{"formula": "InGaZnO4 (amorphous, quench rate = 270 K/ps)", "case": "Zn atom (bonded to 4 O; 3.55 Å from the defect) at an O vacancy (charge +2; the missing O was bonded to 1 In and 2 Zn; nearest metals Zn at 2.6 Å, Zn at 2.7 Å, In at 3.1 Å, Zn at 3.5 Å and Ga at 3.6 Å)", "xc": "DFT-r2SCAN", "remark": "not checked against measurements; a learned potential made the glass; includes a lasting rearrangement of the glass; without the cell's charged background, about 0.2 eV higher per unit of positive charge; with the core hole its sign may differ", "Zn 1s XPS binding energy shift (initial-state approximation) referenced to the mean of all Zn sites in the defect-free film [eV]": 0.06, "initial-state ΔBE(Zn 1s) vs. the same atom without the defect [eV]": -0.03}